| formula | method | calculated E_gap [eV] | measured |
|---|---|---|---|
| rocksalt barium selenide | HSE06@PBE | 2.72 | band gap 3.42 eV (NaCl structure, 2 K, indirect, X-Gamma) |